Calculated properties

compound	space group	case	method	remark	result
monoclinic ZrO2	P21/c, No. 14	substitutional N on the O site, O sublattice position coordinated by 4 Zr atoms, mean separation 2.21 Å, total spin magnetization 1 μB (charge state 0), 0 μB (charge state -1), metastable state of the 0 defect	DD-r²SCAN	one charge is never the lowest (negative U); such values missed their lab check	PL band width W(0 K) for electron capture by the 0 state 0.58 eV
cubic diamond (C)	-	Mo in an interstitial position, in the lowest-energy configuration along its migration path	r2SCAN	this method missed its lab check	relaxation volume ΔV_rel of the 0 charge state 23.2 Å^3
alpha-quartz SiO2	P3221	C on O's site next to N on O's site, in its lowest form at each charge	HSE06	depends on the cell's size; not checked against measurements	hydrostatic strain-induced shift in formation energy for charge state q = +1 at ΔV/V = -1.5%, with EF at the valence band maximum -94 meV; hydrostatic strain-induced shift in formation energy for charge state q = +1 at ΔV/V = +1.5%, with EF at the valence band maximum 109 meV; change in defect formation energy at -2% biaxial strain in the (001) plane for charge state +1, with the Fermi level at the VBM -278 meV; change in defect formation energy at +2% biaxial strain in the (001) plane for charge state +1, with the Fermi level at the VBM 374 meV; change in defect formation energy at -1% strain under uniaxial stress along [100] for charge state +1, most favorable orientation, Fermi level at the VBM -139 meV; change in defect formation energy at +1% strain under uniaxial stress along [100] for charge state +1, most favorable orientation, Fermi level at the VBM 13 meV
thermal ALD of Mo on Mo(110) using CpMo(CO)2(NO) followed by H2O	-	doses: 10 Pa for 2 s then 100 Pa for 10 s, with 5 s purges	a mean-field microkinetic model on RPBE//rev-vdW-DF2 (worse than guessing on published processes)	this model missed its lab check; the model has no sink for the precursor's carbon, so any that stays limits growth; saturation is unsure, as dense layers rebuild the surface; self-limited growth, with solid C favoured	net number of Mo atoms deposited per unit area per cycle at 400 °C 0.15 atoms/nm²
GaS/CuGaP2Se6 heterostructure (monolayer on polar monolayer)	-	GaS(√3×√3)/polar layer(1×1), interlayer twist 30°, polar layer strained to commensurability, its Cu-free face at the interface, its dipole away from the interface	rev-vdW-DF2 with spin-orbit coupling	not checked against measurements	valence band maximum relative to the vacuum above, at Γ in the supercell's folded zone -5.604 eV; layer 1 character of the valence-band maximum (bottom layer = 1) 100 %; layer 2 character of the valence-band maximum (bottom layer = 1) 0.00 %; E_CBM − E_vac (top-side vacuum, Γ of the supercell BZ) -4.815 eV; wavefunction weight on layer 1 from the bottom at the conduction band edge Ec 93 %; wavefunction weight on layer 2 from the bottom at the conduction band edge Ec 7 %
reaction H2* → 2 H* on Si-terminated C54-TiSi2(111) precovered with 17.6 H per nm²	-	in-plane cell area 1.36 nm²	harmonic transition-state theory on rev-vdW-DF2	this method missed its lab check on clean surfaces' barriers; the layer has a lower arrangement that the search missed; the barrier may be too high, as the path starts above the reactants' lowest state; the surface itself rearranges; the layer rearranges into a higher form than its reference, and a lower one may exist; the search may have missed a lower arrangement of the layer; may include a further rebuilding of the surface; DFT didn't follow the whole path	log₁₀ of the reaction probability per gas-surface collision at 300 °C, without blocking by the layer -5.3
NH3 adsorbed on the (211) face of iridium with an existing adlayer of 1.6 EtCp/nm²	-	in-plane cell area 1.82 nm²	r²SCAN+rVV10//rev-vdW-DF2	the same calculation in rev-vdW-DF2 missed its lab check on clean surfaces	E_ads (negative if bound) -1.29 eV
cubic Sc2O3	Ia-3	Zr migration by the interstitial mechanism, path: the lowest for long-range travel, charge +4	r2SCAN	not checked against measurements	activation energy for migration 2.69 eV; ΔVm (> 0 if the migration barrier rises under compression) 8.2 Å^3; minimum ∂Em/∂ε_biax over orientations, (001) plane, tensile strain positive -194 meV/%; strain derivative of the migration barrier for biaxial strain in the (001) plane (tensile positive), maximum over orientations -51 meV/%; min. dE_m/dε over orientations (uniaxial stress ∥ [110], tensile ε > 0) -88 meV/%; upper limit over orientations of the slope of hopping barrier versus tensile strain, uniaxial loading along [110] 2 meV/%
monoclinic YAl3N4	Cm, No. 8	substitutional As on the Y site, chemically ordered alloy	DD-RSH-CAM	a charge may not be stable	lower end of the stable charge-state range -2 e
amorphous indium gallium zinc oxide with an atomic ratio of In:Ga:Zn = 4:1:1	-	O atom (bonded to 3 In and 1 Zn; 2.79 Å from the defect) at an O vacancy holding one H (charge -1; as H on metal; the missing O was bonded to 3 In; nearest metals In at 1.4 Å, In at 2.2 Å, In at 2.6 Å, In at 3.6 Å and Ga at 3.8 Å)	HSE06 on r²SCAN geometries	such values missed their lab check; a learned potential made the glass; metals trap two of the electrons, and in HSE06 such forms are almost never as stable as charge +1; includes a lasting rearrangement of the glass; the sign means little, as η is near 1	¹⁷O quadrupole coupling constant (C_Q) 2.98 MHz
layered hexagonal ZnO alloyed with Na and B (4.17% and 4.17% of the cation sublattice, respectively), flat layers imposed	-	fully relaxed, single Zn44Na2B2O48 SQS	r2SCAN	not checked against measurements	ΔE relative to wurtzite 130.6 meV per formula unit
ZnO	-	substitutional Pd on the Zn site, charge +2, spin 1, about C3v symmetry, nucleus: Zn with 4 O at 1.94 to 2.01 Å, 3.37 Å from the atom with the most spin, mean of 6 alike	r²SCAN on HSE06 geometries	the isotropic part lacks core polarization	⁶⁷Zn Fermi contact parameter a -3.77 MHz; Zn-67 anisotropic HFCC A_dip (A∥ = A_iso + 2A_dip) 0.93 MHz
amorphous indium gallium zinc oxide with an atomic ratio of In:Ga:Zn = 1:3:6	-	Zn atom (with a share of the trapped electrons; neighbours O at 1.96, 2.02 and 2.03 Å; nearest metal Zn at 2.51 Å; 2.81 Å from the defect) at interstitial H (charge -1; as a hydroxyl; nearest metals Zn at 2.3 Å, Zn at 2.3 Å, Zn at 2.6 Å, Zn at 2.7 Å and In at 2.8 Å)	LAK on r²SCAN geometries	such values missed their lab check; a learned potential made the glass; metals trap two of the electrons, and in HSE06 such forms are almost never as stable as charge +1	C_Q(⁶⁷Zn) -8.0 MHz; ηQ 0.78
wurtzite AlN	P63mc	W on Al's site, charge +2, 1 unpaired electron	r2SCAN	the force constants are rough	on-site force constant of W along the softest direction 25.0 eV/Å²; W self-force constant in the principal direction of intermediate stiffness 33.8 eV/Å²; largest eigenvalue of the on-site force-constant matrix of W 38.4 eV/Å²
baddeleyite-type HfO2	-	substitutional Y on the Hf site next to an O vacancy, O site surrounded by 3 Hf atoms averaging 2.08 Å away, m_tot(q = -1) = 0 μB, m_tot(q = -2) = 1 μB	DD-r²SCAN	the pair isn't bound at some charges; from an extrapolated curve; such values missed their lab check	Franck–Condon relaxation energy in charge state -2 after a vertical transition from charge state -1 0.78 eV; Huang–Rhys factor in charge state -2, starting from the geometry of charge state -1 19
MgO	-	substitutional Mn on the Mg site, μ_tot(q = +2) = 3 μB, μ_tot(q = +1) = 4 μB	HSE06	such values missed their lab check	Franck–Condon relaxation energy in charge state +2 after a vertical transition from charge state +1 1.49 eV; Huang–Rhys factor in charge state +2, starting from the geometry of charge state +1 22; ħΩ (charge +2, +2/+1 configuration coordinate) 63 meV; Franck–Condon relaxation energy in charge state +1 after a vertical transition from charge state +2 1.69 eV; Huang–Rhys factor in charge state +1, starting from the geometry of charge state +2 25; ħΩ (charge +1, +2/+1 configuration coordinate) 62 meV
Al2O3/GaN(0001) with N_O near the interface	-	a-Al2O3/GaN(0001) Ga-face, interface 1, 2.7 Å into the a-Al2O3, site bonded to 3 Al	HSE06	one site in one model; includes a wider rearrangement of the stack; not converged with the cell's size; this method missed its lab check	spacing of the (q/q−1) and (q+1/q) charge transition levels, U_eff = ε(q/q−1) − ε(q+1/q), at q = 0 1.21 eV
amorphous indium gallium zinc oxide with an atomic ratio of In:Ga:Zn = 1:1:4	-	O atom (neighbours Zn at 1.93 Å (which has 3 O), Zn at 1.96 Å (4 O), Zn at 1.97 Å (4 O), Zn at 2.13 Å (5 O); 2.8 Å from the defect) at an O vacancy holding two H (charge 0; as two H on metals; the missing O was bonded to 1 In, 1 Ga and 2 Zn; nearest metals Ga at 1.8 Å, Zn at 2.1 Å, In at 2.4 Å, Zn at 2.6 Å and Ga at 3.3 Å)	HSE06 ΔSCF on r²SCAN geometries	not checked against measurements; a learned potential made the glass	ΔBE(O 1s) relative to the O mean in the defect-free film -0.02 eV
amorphous gallium zinc oxide with an atomic Ga:Zn ratio of 1:5	-	Ga atom (bonded to 4 O; 3.41 Å from the defect) at interstitial H (charge -1; as H on metal; nearest metals Zn at 1.7 Å, Zn at 1.8 Å, Zn at 2.9 Å, Zn at 3.0 Å and Ga at 3.1 Å)	LAK on r²SCAN geometries	such values missed their lab check; a learned potential made the glass; usually not the lowest form at this charge	⁷¹Ga quadrupolar coupling constant C_Q 16.3 MHz
an O dangling bond (backed by two Hf) near the interface of amorphous HfO2 on monolayer WS2	-	1.2 Å into the amorphous HfO2 from interface 2	HISS	one site in one model; one charge is only metastable; the same calculation in HSE06 missed its lab check	thermodynamic charge transition level ε(0/-1) relative to the valence band maximum of monolayer WS2 -0.17 eV
an extra Mo atom in amorphous As2Se3	-	charge +1, mean over cells	DD-PBE0 on r²SCAN geometries	the same calculation in r2SCAN missed its lab check; a learned potential made the glass; a saddle is unconfirmed; the guest binds to a flaw of the glass in some cells; a lower path may be missing	barrier for 10 Å migration out of its deepest site 2.80 eV
otherwise H-covered 4H-SiC(0001)	-	reaction PH3(g) → PH2* + H* (dissociative adsorption) at two neighbouring top atoms (bare Si and bare Si), 0.98 nm² cell	transition-state theory on RPBE//r²SCAN+rVV10	r2SCAN+rVV10 missed its lab check on barriers; a spin crossing wasn't calculated	log10 of the rate constant in s⁻¹ from the adsorbed state at 1100 °C 12.5
V_N near the Al2SiO5/GaN(0001) interface	-	1.5 Å deep in GaN, interface 1, Ga-face (0001) GaN/Al2SiO5	HISS	one site in one model; a metastable level in HSE06; the defect moves or rebonds away from this site; the same calculation in HSE06 missed its lab check	energy of the +1/0 transition level relative to the valence-band edge of GaN 3.97 eV
SiH3CH3* → SiH2CH3* + H* on Si-terminated IrSi(011) (b < a < c) with 5.1 F nm⁻² preadsorbed	-	in-plane cell area 1.57 nm²	harmonic transition-state theory on RPBE//rev-vdW-DF2	-	lg(k_rev/s⁻¹) at 300 °C, site-normalised, unit coverages -0.2